First-principles data

r²SCAN run on hexagonal tungsten monocarbide in P6̄m2, WC structure, strained along the (0001) normal, in-plane lattice vectors fixed finished: longitudinal elastic constant CL in the small-strain limit = 999 GPa